1. CoSi [P213], germanium at the silicon position (Ge(Si)): r²SCAN + defect scattering theory (remark: not checked against measurements; only the initial slope, as a whole at.% may add far less) Δρ0/c in the dilute limit 4.24 μΩ cm per at.%
2. Al3Sc [Pm-3m], niobium at the scandium position (Nb(Sc)): LAK + defect scattering theory (remark: not checked against measurements) Δρ0/c in the dilute limit 6.76 μΩ cm per at.%
3. RuSi [Pm-3m], nickel at the silicon position (Ni(Si)): PBEsol + defect scattering theory (remark: not checked against measurements; it's magnetic in only some functionals) Δρ0/c in the dilute limit 31.9 μΩ cm per at.%
4. Al3Ru2 [I4/mmm], off-center substitutional Cl at the Ru site: RPBE + defect scattering theory (remark: not checked against measurements) average residual resistivity per at.% over crystal directions, dilute limit 59.8 μΩ cm per at.%
5. Al3Nb [I4/mmm], Ni on Al's site, the 2b Al site, D022 structure: r²SCAN + defect scattering theory (remark: not checked against measurements; only the initial slope, as a whole at.% may add far less; it's magnetic in only some functionals) average residual resistivity per at.% over crystal directions, dilute limit 129 μΩ cm per at.%, dρ_0,a/dc (c → 0) 128 μΩ cm per at.%, c-axis residual resistivity per atomic percent in the dilute limit 132 μΩ cm per at.%
6. HfAl [Cmcm], aluminum vacancy (V(Al)): PBEsol + defect scattering theory (remark: not checked against measurements) average residual resistivity per at.% over crystal directions, dilute limit 29.3 μΩ cm per at.%
7. TiSi2 [Fddd], Si on Ti's site, with a the shortest axis and c the longest: PBEsol + defect scattering theory (remark: not checked against measurements) average residual resistivity per at.% over crystal directions, dilute limit 23.1 μΩ cm per at.%
8. IrAl [Pm-3m], aluminum vacancy (V(Al)): r²SCAN + defect scattering theory (remark: not checked against measurements; may not be converged with the cell's size; spin-orbit coupling would change it) Δρ0/c in the dilute limit 7.14 μΩ cm per at.%